DFT results

TaPtS4, atomically thin sheet, +4.5% equibiaxial in-plane strain by DFT (PBE) → lowest optical phonon frequency at Γ (imaginary shown as negative) -66.07 1/cm
monoclinic YScSi2O7 (space group C2/m) by DFT (PBE) → volume per atom 12.5 A^3/atom
tetragonal zirconium(IV) silicate (ZrSiO4) (space group P4/nbm), +3% [100]/[001] shear strain by HSE06@PBE → calculated VBM–CBM gap 5.48 eV; vs experimental value: unstrained ZrSiO4 (amorphous): band gap 6.0 eV
Pb2HfSnO6 (space group P4/m), -1.5% biaxial strain in the (001) plane by SevenNet-0 (machine-learned potential) → volume per atom 13.8 A^3/atom
hexagonal PdRuSi (space group P-62m) by r2SCAN+rVV10 → calculated VBM–CBM gap 0.00 eV
monoclinic SnGe2SiO8 (space group C2/m), uniaxially strained by +0.5% along [001] by HSE06@PBE → calculated min. direct gap 3.707 eV
ZrTi3O8 (space group C222) by DFT (PBE) → CBM effective mass 0.69 mₑ
Hf2TiS3Se3, atomically thin sheet by HSE06 hybrid DFT → E_vac − E_VBM 6.13 eV
rock-salt titanium(IV) carbide by WC → electronic density of states near the Fermi level (within about 0.2 eV) 0.148 states/eV per atom
hcp copper, ε_biax = +2.4% in the (11-20) plane by GFN1-xTB (tight binding) → strain energy 4.251 meV atom⁻¹, average in-plane stress (σ_xx + σ_yy)/2 (tensile > 0) 2.005 GPa
ScNi2F8 (space group I-42m) by PBE+U → cell length a 4.766 Å, unit cell dimension c 10.91 Å
monoclinic PbGeSi2O8 (space group C2) by SevenNet-l3i5+D3(BJ) (machine-learned potential) (remark: without LO-TO splitting) → highest optical phonon frequency at Γ 1034 1/cm